First-principles data

MgZnPI (P$\bar{3}$m1, No. 164), temperature: 300 by Boltzmann equation in PET-MAD, on a structure that the potential relaxed and DFT didn't → MLIP-BTE fraction of phonon thermal conductivity arising from intermode tunneling at 300 K 6.25 %, four-phonon scattering fraction for heat-carrying phonons at 300 K (BTE, MLIP) 6.8 %, κ-weighted median phonon MFP (MLIP, BTE, 300 K) 14.4 nm, κ$_{ph}$(300 K) along a from Boltzmann transport with a machine-learned force field 3.29 W/(m K), lattice thermal conductivity along the b axis at 300 K from the Boltzmann transport equation with a machine-learning potential 3.29 W/(m K), κ$_{L}$ along c at 300 K (MLIP-BTE) 0.62 W/(m K)
GaO (P42/m), temperature: 300 by Boltzmann equation in PET-MAD, on a structure that the potential relaxed and DFT didn't → MLIP-BTE fraction of phonon thermal conductivity arising from intermode tunneling at 300 K 0.51 %, four-phonon scattering fraction for heat-carrying phonons at 300 K (BTE, MLIP) 8.7 %, κ-weighted median phonon MFP (MLIP, BTE, 300 K) 71.1 nm, κ$_{ph}$(300 K) along a from Boltzmann transport with a machine-learned force field 13.00 W/(m K), lattice thermal conductivity along the b axis at 300 K from the Boltzmann transport equation with a machine-learning potential 13.00 W/(m K), κ$_{L}$ along c at 300 K (MLIP-BTE) 36.98 W/(m K)
ZrW$_{2}$N$_{4}$ (Pbcn, No. 60), temperature: 300 by Boltzmann equation in PET-MAD, on a structure that the potential relaxed and DFT didn't → MLIP-BTE fraction of phonon thermal conductivity arising from intermode tunneling at 300 K 0.83 %, four-phonon scattering fraction for heat-carrying phonons at 300 K (BTE, MLIP) 5.2 %, κ-weighted median phonon MFP (MLIP, BTE, 300 K) 56.3 nm, κ$_{ph}$(300 K) along a from Boltzmann transport with a machine-learned force field 9.59 W/(m K), lattice thermal conductivity along the b axis at 300 K from the Boltzmann transport equation with a machine-learning potential 25.64 W/(m K), κ$_{L}$ along c at 300 K (MLIP-BTE) 30.56 W/(m K)
YCuO3 (Pnma), temperature: 300 by Boltzmann equation in PET-MAD, on a structure that the potential relaxed and DFT didn't → MLIP-BTE fraction of phonon thermal conductivity arising from intermode tunneling at 300 K 3.44 %, four-phonon scattering fraction for heat-carrying phonons at 300 K (BTE, MLIP) 5.3 %, κ-weighted median phonon MFP (MLIP, BTE, 300 K) 22.7 nm, κ$_{ph}$(300 K) along a from Boltzmann transport with a machine-learned force field 5.81 W/(m K), lattice thermal conductivity along the b axis at 300 K from the Boltzmann transport equation with a machine-learning potential 12.81 W/(m K), κ$_{L}$ along c at 300 K (MLIP-BTE) 7.59 W/(m K)
Nb$_{2}$RuRhGeAs (R3m, No. 160), temperature: 300, grain: 20 by Boltzmann equation in PET-MAD, on a structure that the potential relaxed and DFT didn't → MLIP-BTE fraction of phonon thermal conductivity arising from intermode tunneling at 300 K 0.36 %, four-phonon scattering fraction for heat-carrying phonons at 300 K (BTE, MLIP) 4.8 %, κ-weighted median phonon MFP (MLIP, BTE, 300 K) 58.4 nm, κ$_{ph}$(300 K) along a from Boltzmann transport with a machine-learned force field 28.71 W/(m K), lattice thermal conductivity along the b axis at 300 K from the Boltzmann transport equation with a machine-learning potential 28.71 W/(m K), κ$_{L}$ along c at 300 K (MLIP-BTE) 25.26 W/(m K)
PbGa$_{2}$O$_{4}$ (Ama2, No. 40), temperature: 300 by Boltzmann equation in PET-MAD, on a structure that the potential relaxed and DFT didn't → MLIP-BTE fraction of phonon thermal conductivity arising from intermode tunneling at 300 K 15.99 %, four-phonon scattering fraction for heat-carrying phonons at 300 K (BTE, MLIP) 17.8 %, κ-weighted median phonon MFP (MLIP, BTE, 300 K) 7.7 nm, κ$_{ph}$(300 K) along a from Boltzmann transport with a machine-learned force field 2.22 W/(m K), lattice thermal conductivity along the b axis at 300 K from the Boltzmann transport equation with a machine-learning potential 1.46 W/(m K), κ$_{L}$ along c at 300 K (MLIP-BTE) 1.85 W/(m K)
ZnAlON (R3m, No. 160), temperature: 300, grain: 20 by Boltzmann equation in PET-MAD, on a structure that the potential relaxed and DFT didn't → MLIP-BTE fraction of phonon thermal conductivity arising from intermode tunneling at 300 K 0.76 %, four-phonon scattering fraction for heat-carrying phonons at 300 K (BTE, MLIP) 5.3 %, κ-weighted median phonon MFP (MLIP, BTE, 300 K) 103.9 nm, κ$_{ph}$(300 K) along a from Boltzmann transport with a machine-learned force field 60.61 W/(m K), lattice thermal conductivity along the b axis at 300 K from the Boltzmann transport equation with a machine-learning potential 60.61 W/(m K), κ$_{L}$ along c at 300 K (MLIP-BTE) 46.82 W/(m K)
InS (indium(II) sulfide) (I4/m, No. 87), temperature: 300 by Boltzmann equation in PET-MAD, on a structure that the potential relaxed and DFT didn't → MLIP-BTE fraction of phonon thermal conductivity arising from intermode tunneling at 300 K 2.08 %, four-phonon scattering fraction for heat-carrying phonons at 300 K (BTE, MLIP) 13.2 %, κ-weighted median phonon MFP (MLIP, BTE, 300 K) 66.9 nm, κ$_{ph}$(300 K) along a from Boltzmann transport with a machine-learned force field 2.79 W/(m K), lattice thermal conductivity along the b axis at 300 K from the Boltzmann transport equation with a machine-learning potential 2.79 W/(m K), κ$_{L}$ along c at 300 K (MLIP-BTE) 10.59 W/(m K)
ZnHfN2 (P3m1), temperature: 300 by Boltzmann equation in PET-MAD, on a structure that the potential relaxed and DFT didn't → MLIP-BTE fraction of phonon thermal conductivity arising from intermode tunneling at 300 K 1.70 %, four-phonon scattering fraction for heat-carrying phonons at 300 K (BTE, MLIP) 6.8 %, κ-weighted median phonon MFP (MLIP, BTE, 300 K) 59.6 nm, κ$_{ph}$(300 K) along a from Boltzmann transport with a machine-learned force field 12.30 W/(m K), lattice thermal conductivity along the b axis at 300 K from the Boltzmann transport equation with a machine-learning potential 12.30 W/(m K), κ$_{L}$ along c at 300 K (MLIP-BTE) 9.82 W/(m K)
ZnGeN$_{2}$ (zinc germanium dinitride) (I$\bar{4}$2d, No. 122), temperature: 300, grain: 20 by Boltzmann equation in PET-MAD, on a structure that the potential relaxed and DFT didn't → MLIP-BTE fraction of phonon thermal conductivity arising from intermode tunneling at 300 K 0.56 %, four-phonon scattering fraction for heat-carrying phonons at 300 K (BTE, MLIP) 3.0 %, κ-weighted median phonon MFP (MLIP, BTE, 300 K) 304.1 nm, κ$_{ph}$(300 K) along a from Boltzmann transport with a machine-learned force field 62.83 W/(m K), lattice thermal conductivity along the b axis at 300 K from the Boltzmann transport equation with a machine-learning potential 62.83 W/(m K), κ$_{L}$ along c at 300 K (MLIP-BTE) 67.66 W/(m K)
CdInSbTe (R3m, No. 160), temperature: 300 by Boltzmann equation in PET-MAD, on a structure that the potential relaxed and DFT didn't → MLIP-BTE fraction of phonon thermal conductivity arising from intermode tunneling at 300 K 1.04 %, four-phonon scattering fraction for heat-carrying phonons at 300 K (BTE, MLIP) 21.0 %, κ-weighted median phonon MFP (MLIP, BTE, 300 K) 140.4 nm, κ$_{ph}$(300 K) along a from Boltzmann transport with a machine-learned force field 6.08 W/(m K), lattice thermal conductivity along the b axis at 300 K from the Boltzmann transport equation with a machine-learning potential 6.08 W/(m K), κ$_{L}$ along c at 300 K (MLIP-BTE) 5.78 W/(m K)
In$_{2}$S$_{3}$ (diindium trisulfide) (R$\bar{3}$c, No. 167), temperature: 300 by Boltzmann equation in PET-MAD, on a structure that the potential relaxed and DFT didn't → MLIP-BTE fraction of phonon thermal conductivity arising from intermode tunneling at 300 K 7.24 %, four-phonon scattering fraction for heat-carrying phonons at 300 K (BTE, MLIP) 9.4 %, κ-weighted median phonon MFP (MLIP, BTE, 300 K) 35.9 nm, κ$_{ph}$(300 K) along a from Boltzmann transport with a machine-learned force field 3.07 W/(m K), lattice thermal conductivity along the b axis at 300 K from the Boltzmann transport equation with a machine-learning potential 3.07 W/(m K), κ$_{L}$ along c at 300 K (MLIP-BTE) 4.41 W/(m K)
B$_{4}$AsP$_{3}$ (P$\bar{4}$3m, No. 215), temperature: 300 by Boltzmann equation in PET-MAD, on a structure that the potential relaxed and DFT didn't → MLIP-BTE fraction of phonon thermal conductivity arising from intermode tunneling at 300 K 0.16 %, four-phonon scattering fraction for heat-carrying phonons at 300 K (BTE, MLIP) 3.3 %, κ-weighted median phonon MFP (MLIP, BTE, 300 K) 900.7 nm, κ$_{ph}$(300 K) along a from Boltzmann transport with a machine-learned force field 345.89 W/(m K), lattice thermal conductivity along the b axis at 300 K from the Boltzmann transport equation with a machine-learning potential 345.89 W/(m K), κ$_{L}$ along c at 300 K (MLIP-BTE) 345.89 W/(m K)
Tl$_{2}$Ag$_{4}$La$_{4}$Te$_{9}$ (C2/m, No. 12), temperature: 300 by Boltzmann equation in PET-MAD, on a structure that the potential relaxed and DFT didn't → MLIP-BTE fraction of phonon thermal conductivity arising from intermode tunneling at 300 K 38.20 %, four-phonon scattering fraction for heat-carrying phonons at 300 K (BTE, MLIP) 22.6 %, κ-weighted median phonon MFP (MLIP, BTE, 300 K) 3.1 nm, κ$_{ph}$(300 K) along a from Boltzmann transport with a machine-learned force field 0.28 W/(m K), lattice thermal conductivity along the b axis at 300 K from the Boltzmann transport equation with a machine-learning potential 0.50 W/(m K), κ$_{L}$ along c at 300 K (MLIP-BTE) 0.28 W/(m K)
CoMn4O5 (Ima2), temperature: 300 by Boltzmann equation in PET-OMat, on a structure that the potential relaxed and DFT didn't → MLIP-BTE fraction of phonon thermal conductivity arising from intermode tunneling at 300 K 6.86 %, four-phonon scattering fraction for heat-carrying phonons at 300 K (BTE, MLIP) 8.2 %, κ-weighted median phonon MFP (MLIP, BTE, 300 K) 24.4 nm, κ$_{ph}$(300 K) along a from Boltzmann transport with a machine-learned force field 4.55 W/(m K), lattice thermal conductivity along the b axis at 300 K from the Boltzmann transport equation with a machine-learning potential 5.88 W/(m K), κ$_{L}$ along c at 300 K (MLIP-BTE) 8.31 W/(m K)
InAl4N5 (I-4), temperature: 300 by Boltzmann equation in PET-MAD, on a structure that the potential relaxed and DFT didn't → MLIP-BTE fraction of phonon thermal conductivity arising from intermode tunneling at 300 K 0.00 %, four-phonon scattering fraction for heat-carrying phonons at 300 K (BTE, MLIP) 2.0 %, κ-weighted median phonon MFP (MLIP, BTE, 300 K) 377.7 nm, κ$_{ph}$(300 K) along a from Boltzmann transport with a machine-learned force field 72.88 W/(m K), lattice thermal conductivity along the b axis at 300 K from the Boltzmann transport equation with a machine-learning potential 72.88 W/(m K), κ$_{L}$ along c at 300 K (MLIP-BTE) 67.91 W/(m K)
CaPo (P63/mmc), temperature: 300 by Boltzmann equation in PET-MAD, on a structure that the potential relaxed and DFT didn't → MLIP-BTE fraction of phonon thermal conductivity arising from intermode tunneling at 300 K 6.44 %, four-phonon scattering fraction for heat-carrying phonons at 300 K (BTE, MLIP) 9.2 %, κ-weighted median phonon MFP (MLIP, BTE, 300 K) 46.0 nm, κ$_{ph}$(300 K) along a from Boltzmann transport with a machine-learned force field 3.44 W/(m K), lattice thermal conductivity along the b axis at 300 K from the Boltzmann transport equation with a machine-learning potential 3.44 W/(m K), κ$_{L}$ along c at 300 K (MLIP-BTE) 3.21 W/(m K)
AgGaTeS (Pna2$_{1}$, No. 33), temperature: 300 by Boltzmann equation in PET-MAD, on a structure that the potential relaxed and DFT didn't → MLIP-BTE fraction of phonon thermal conductivity arising from intermode tunneling at 300 K 11.45 %, four-phonon scattering fraction for heat-carrying phonons at 300 K (BTE, MLIP) 18.5 %, κ-weighted median phonon MFP (MLIP, BTE, 300 K) 35.0 nm, κ$_{ph}$(300 K) along a from Boltzmann transport with a machine-learned force field 1.00 W/(m K), lattice thermal conductivity along the b axis at 300 K from the Boltzmann transport equation with a machine-learning potential 0.75 W/(m K), κ$_{L}$ along c at 300 K (MLIP-BTE) 0.73 W/(m K)
WO$_{2}$ (tungsten(IV) oxide) (Pnma, No. 62), temperature: 300, grain: 50 by Boltzmann equation in PET-MAD, on a structure that the potential relaxed and DFT didn't → MLIP-BTE fraction of phonon thermal conductivity arising from intermode tunneling at 300 K 2.01 %, four-phonon scattering fraction for heat-carrying phonons at 300 K (BTE, MLIP) 1.7 %, κ-weighted median phonon MFP (MLIP, BTE, 300 K) 130.9 nm, κ$_{ph}$(300 K) along a from Boltzmann transport with a machine-learned force field 25.33 W/(m K), lattice thermal conductivity along the b axis at 300 K from the Boltzmann transport equation with a machine-learning potential 23.66 W/(m K), κ$_{L}$ along c at 300 K (MLIP-BTE) 18.73 W/(m K)
Cs$_{4}$Zn$_{4}$Ga$_{13}$Sb$_{17}$ (F$\bar{4}$3m, No. 216), temperature: 300 by Boltzmann equation in PET-MAD, on a structure that the potential relaxed and DFT didn't → MLIP-BTE fraction of phonon thermal conductivity arising from intermode tunneling at 300 K 4.44 %, four-phonon scattering fraction for heat-carrying phonons at 300 K (BTE, MLIP) 4.8 %, κ-weighted median phonon MFP (MLIP, BTE, 300 K) 137.8 nm, κ$_{ph}$(300 K) along a from Boltzmann transport with a machine-learned force field 3.61 W/(m K), lattice thermal conductivity along the b axis at 300 K from the Boltzmann transport equation with a machine-learning potential 3.61 W/(m K), κ$_{L}$ along c at 300 K (MLIP-BTE) 3.61 W/(m K)
ZnVO$_{2}$ (P3m1, No. 156), temperature: 300 by Boltzmann equation in PET-OMat, on a structure that the potential relaxed and DFT didn't → MLIP-BTE fraction of phonon thermal conductivity arising from intermode tunneling at 300 K 2.23 %, four-phonon scattering fraction for heat-carrying phonons at 300 K (BTE, MLIP) 9.5 %, κ-weighted median phonon MFP (MLIP, BTE, 300 K) 25.1 nm, κ$_{ph}$(300 K) along a from Boltzmann transport with a machine-learned force field 7.88 W/(m K), lattice thermal conductivity along the b axis at 300 K from the Boltzmann transport equation with a machine-learning potential 7.88 W/(m K), κ$_{L}$ along c at 300 K (MLIP-BTE) 6.16 W/(m K)
ZnGa$_{2}$GeN$_{4}$ (Pmn2$_{1}$, No. 31), temperature: 300 by Boltzmann equation in PET-MAD, on a structure that the potential relaxed and DFT didn't → MLIP-BTE fraction of phonon thermal conductivity arising from intermode tunneling at 300 K 0.24 %, four-phonon scattering fraction for heat-carrying phonons at 300 K (BTE, MLIP) 3.9 %, κ-weighted median phonon MFP (MLIP, BTE, 300 K) 554.8 nm, κ$_{ph}$(300 K) along a from Boltzmann transport with a machine-learned force field 91.47 W/(m K), lattice thermal conductivity along the b axis at 300 K from the Boltzmann transport equation with a machine-learning potential 96.78 W/(m K), κ$_{L}$ along c at 300 K (MLIP-BTE) 97.76 W/(m K)
LiNi$_{3}$CoO$_{8}$ (R$\bar{3}$m, No. 166), temperature: 300 by Boltzmann equation in PET-MAD, on a structure that the potential relaxed and DFT didn't → MLIP-BTE fraction of phonon thermal conductivity arising from intermode tunneling at 300 K 5.27 %, four-phonon scattering fraction for heat-carrying phonons at 300 K (BTE, MLIP) 10.9 %, κ-weighted median phonon MFP (MLIP, BTE, 300 K) 47.8 nm, κ$_{ph}$(300 K) along a from Boltzmann transport with a machine-learned force field 36.26 W/(m K), lattice thermal conductivity along the b axis at 300 K from the Boltzmann transport equation with a machine-learning potential 36.26 W/(m K), κ$_{L}$ along c at 300 K (MLIP-BTE) 0.60 W/(m K)
Zr4Ni5Sn4 (P63mc), temperature: 300 by Boltzmann equation in PET-MAD, on a structure that the potential relaxed and DFT didn't → MLIP-BTE fraction of phonon thermal conductivity arising from intermode tunneling at 300 K 26.01 %, four-phonon scattering fraction for heat-carrying phonons at 300 K (BTE, MLIP) 8.8 %, κ-weighted median phonon MFP (MLIP, BTE, 300 K) 14.6 nm, κ$_{ph}$(300 K) along a from Boltzmann transport with a machine-learned force field 1.50 W/(m K), lattice thermal conductivity along the b axis at 300 K from the Boltzmann transport equation with a machine-learning potential 1.50 W/(m K), κ$_{L}$ along c at 300 K (MLIP-BTE) 1.61 W/(m K)
OsS2 (Pa-3), temperature: 300 by Boltzmann equation in PET-MAD, on a structure that the potential relaxed and DFT didn't → MLIP-BTE fraction of phonon thermal conductivity arising from intermode tunneling at 300 K 0.71 %, four-phonon scattering fraction for heat-carrying phonons at 300 K (BTE, MLIP) 7.6 %, κ-weighted median phonon MFP (MLIP, BTE, 300 K) 94.4 nm, κ$_{ph}$(300 K) along a from Boltzmann transport with a machine-learned force field 30.80 W/(m K), lattice thermal conductivity along the b axis at 300 K from the Boltzmann transport equation with a machine-learning potential 30.80 W/(m K), κ$_{L}$ along c at 300 K (MLIP-BTE) 30.80 W/(m K)
Cs2InGaTe4 (C2/c), temperature: 300 by Boltzmann equation in PET-MAD, on a structure that the potential relaxed and DFT didn't → MLIP-BTE fraction of phonon thermal conductivity arising from intermode tunneling at 300 K 40.97 %, four-phonon scattering fraction for heat-carrying phonons at 300 K (BTE, MLIP) 12.5 %, κ-weighted median phonon MFP (MLIP, BTE, 300 K) 15.7 nm, κ$_{ph}$(300 K) along a from Boltzmann transport with a machine-learned force field 0.29 W/(m K), lattice thermal conductivity along the b axis at 300 K from the Boltzmann transport equation with a machine-learning potential 0.29 W/(m K), κ$_{L}$ along c at 300 K (MLIP-BTE) 0.18 W/(m K)
ScVO$_{4}$ (scandium orthovanadate) (I4$_{1}$/amd, No. 141), temperature: 300 by Boltzmann equation in PET-MAD, on a structure that the potential relaxed and DFT didn't → MLIP-BTE fraction of phonon thermal conductivity arising from intermode tunneling at 300 K 17.09 %, four-phonon scattering fraction for heat-carrying phonons at 300 K (BTE, MLIP) 11.3 %, κ-weighted median phonon MFP (MLIP, BTE, 300 K) 3.7 nm, κ$_{ph}$(300 K) along a from Boltzmann transport with a machine-learned force field 4.01 W/(m K), lattice thermal conductivity along the b axis at 300 K from the Boltzmann transport equation with a machine-learning potential 4.01 W/(m K), κ$_{L}$ along c at 300 K (MLIP-BTE) 4.54 W/(m K)
Y$_{2}$Ge$_{2}$O$_{7}$ (yttrium digermanate) (Fd$\bar{3}$m, No. 227), temperature: 300 by Boltzmann equation in PET-MAD, on a structure that the potential relaxed and DFT didn't → MLIP-BTE fraction of phonon thermal conductivity arising from intermode tunneling at 300 K 8.49 %, four-phonon scattering fraction for heat-carrying phonons at 300 K (BTE, MLIP) 10.2 %, κ-weighted median phonon MFP (MLIP, BTE, 300 K) 46.0 nm, κ$_{ph}$(300 K) along a from Boltzmann transport with a machine-learned force field 8.00 W/(m K), lattice thermal conductivity along the b axis at 300 K from the Boltzmann transport equation with a machine-learning potential 8.00 W/(m K), κ$_{L}$ along c at 300 K (MLIP-BTE) 8.00 W/(m K)
Li$_{2}$Ti$_{2}$NiPdIn$_{2}$ (P$\bar{4}$m2, No. 115), temperature: 300 by Boltzmann equation in PET-MAD, on a structure that the potential relaxed and DFT didn't → MLIP-BTE fraction of phonon thermal conductivity arising from intermode tunneling at 300 K 3.78 %, four-phonon scattering fraction for heat-carrying phonons at 300 K (BTE, MLIP) 9.0 %, κ-weighted median phonon MFP (MLIP, BTE, 300 K) 26.9 nm, κ$_{ph}$(300 K) along a from Boltzmann transport with a machine-learned force field 3.97 W/(m K), lattice thermal conductivity along the b axis at 300 K from the Boltzmann transport equation with a machine-learning potential 3.97 W/(m K), κ$_{L}$ along c at 300 K (MLIP-BTE) 3.66 W/(m K)
La$_{2}$ThO$_{4}$S (R$\bar{3}$m, No. 166), temperature: 300 by Boltzmann equation in PET-MAD, on a structure that the potential relaxed and DFT didn't → MLIP-BTE fraction of phonon thermal conductivity arising from intermode tunneling at 300 K 3.16 %, four-phonon scattering fraction for heat-carrying phonons at 300 K (BTE, MLIP) 4.0 %, κ-weighted median phonon MFP (MLIP, BTE, 300 K) 25.5 nm, κ$_{ph}$(300 K) along a from Boltzmann transport with a machine-learned force field 7.68 W/(m K), lattice thermal conductivity along the b axis at 300 K from the Boltzmann transport equation with a machine-learning potential 7.68 W/(m K), κ$_{L}$ along c at 300 K (MLIP-BTE) 3.94 W/(m K)
Zn$_{4}$PdAu$_{2}$O$_{8}$ (Pmmm, No. 47), temperature: 300 by Boltzmann equation in PET-MAD, on a structure that the potential relaxed and DFT didn't → MLIP-BTE fraction of phonon thermal conductivity arising from intermode tunneling at 300 K 2.10 %, four-phonon scattering fraction for heat-carrying phonons at 300 K (BTE, MLIP) 16.6 %, κ-weighted median phonon MFP (MLIP, BTE, 300 K) 34.4 nm, κ$_{ph}$(300 K) along a from Boltzmann transport with a machine-learned force field 18.15 W/(m K), lattice thermal conductivity along the b axis at 300 K from the Boltzmann transport equation with a machine-learning potential 5.19 W/(m K), κ$_{L}$ along c at 300 K (MLIP-BTE) 6.50 W/(m K)
La$_{4}$O$_{5}$Te (P$\bar{3}$m1, No. 164), temperature: 300 by Boltzmann equation in PET-MAD, on a structure that the potential relaxed and DFT didn't → MLIP-BTE fraction of phonon thermal conductivity arising from intermode tunneling at 300 K 11.90 %, four-phonon scattering fraction for heat-carrying phonons at 300 K (BTE, MLIP) 12.6 %, κ-weighted median phonon MFP (MLIP, BTE, 300 K) 8.4 nm, κ$_{ph}$(300 K) along a from Boltzmann transport with a machine-learned force field 2.19 W/(m K), lattice thermal conductivity along the b axis at 300 K from the Boltzmann transport equation with a machine-learning potential 2.19 W/(m K), κ$_{L}$ along c at 300 K (MLIP-BTE) 2.12 W/(m K)